Rb2CsNbO4 [Aem2]; PBEsol; theoretical E<sub>g</sub> 3.2 eV
Ti<sub>3</sub>MoAl<sub>2</sub> [No. 65], -3% biaxial strain in the (100) plane; r2SCAN; theoretical E<sub>g</sub> 0.0 eV